First-principles data

MoZnGa2 [I4/mmm] by r2SCAN meta-GGA -> mean atomic volume 15 Å3/atom
C₆H₁₂N₂O₃ [#2] by r2SCAN+rVV10 -> convex hull distance ΔE_hull 101 meV per atom, energy of cohesion 4.47 eV atom⁻¹, density ρ 1.44 g/cc
C10H17N3O5 [P-1] by r2SCAN+rVV10 -> hole effective mass along a direction 13° from [1−1−1] 22 m₀
TaMoN [P4/nmm] by r2SCAN meta-GGA -> 11 component of the elastic stiffness tensor in Voigt notation 604 GPa, 12 component of the elastic stiffness tensor in Voigt notation 217 GPa, 13 component of the elastic stiffness tensor in Voigt notation 184 GPa, 33 component of the elastic stiffness tensor in Voigt notation 543 GPa, 44 component of the elastic stiffness tensor in Voigt notation 149 GPa, 66 component of the elastic stiffness tensor in Voigt notation 247 GPa
Na₂Te₂O₇ [#74] by r2SCAN meta-GGA -> formation energy -1.4 eV atom⁻¹
Sc₂YLi₃Se₆ [#12] by r2SCAN meta-GGA -> hole effective mass at 8° from the c* axis 0.74 m₀, hole effective mass along b 0.80 m₀, m_h at 8° to [100] 0.84 m₀
K3CuF6 [P-1] by r2SCAN meta-GGA -> convex hull distance ΔE_hull 0.0 meV per atom, energy of cohesion 3.74 eV atom⁻¹, density ρ 3.07 g/cc
Sn₆NiHo₂ [#65] by r2SCAN meta-GGA -> total DOS at the Fermi energy calculated with SOC 0.32 per eV per atom